the orthorhombic ordered NbAs0.5P0.5 (100) surface (Imm2) (8.5 Å film) was studied in WC, where its electronic DOS in a window of about ±0.2 eV centered on the Fermi energy equals 0.706 states/eV per atom.
Within GGA-PBEsol, the (111) surface plane of cubic Ni (nickel) (Fm-3m) (18.0 Å film) is found to have a workfunction of 5.2 eV. Experiment gives it a work function of 5.2 eV ((111) face).
Within PBE+D3, the monoclinic gallia (100) surface (18.2 Å film) (remark: doubtful: it includes the strain energy of another functional's geometry) is found to have a specific surface energy of 0.8 J/m^2.
Within GGA-PBEsol, the point defect In(Mg) (q = 0) in hexagonal MgZrInC (P-6m2) (32-atom cell) is found to have an electronic DOS in a window of about ±0.4 eV centered on the Fermi energy of 0.273 states/eV per atom.
Within PET-OMat-S (machine-learned potential), rhombohedral Ti3NbCN3 (R3m) is found to have an elastic constant C44 of 164.4 GPa and a ν_VRH of 0.261.
A neutral Si vacancy (site 2 of 2) in ZnSiO3 (Imm2) (30-atom cell, from the pure elements) was studied in GGA-PBEsol, where its E_form equals 12.6 eV.
hexagonal IrCuAl2 (P63mc) was studied in GGA-PBEsol, where its electronic DOS in a window of about ±0.2 eV centered on the Fermi energy equals 0.405 states/eV per atom.
Within GGA-PBEsol, a (001) film of GaN (about 8 Å thick, with Al for the outermost Ga) is found to have an E_vac − E_VBM of 5.0 eV.
Within GGA-PBE, the point defect N(i) (q = 0) in rhombohedral ordered Ga0.5Al0.5N (R-3m) (32-atom cell, from the pure elements) (remark: doubtful: it includes the strain energy of another functional's geometry) is found to have an E_form of 4.5 eV.
Within MACE-MPA-0 (machine-learned potential), the point defect Si(i) (q = 0) in orthorhombic ordered Si0.5Ge0.5 (Pmma) (32-atom cell, Si-rich) is found to have an E_form of 2.8 eV.
Within GGA-PBEsol, Pb substituting for Ga in K2NaGaAs2 (C2/c) (1 in 4) (remark: doubtful) is found to have a net magnetic moment of the simulation cell (spin only) of 0.194 μB and a largest local spin magnetic moment μ_spin of 0.017 μB.
Within PW91, the (100) surface of theta-Al2Cu (I4/mcm) (11.9 Å film) (remark: doubtful: it includes the strain energy of another functional's geometry) is found to have a specific surface energy of 1.3 J/m^2.